FeCo8Ni3 in P-31m / GGA-PBEsol / volume: 10 Å³ per atom
Mo8IrRuPt4Ni2 in Imm2 / GGA-PBEsol / volume: 14 Å³ per atom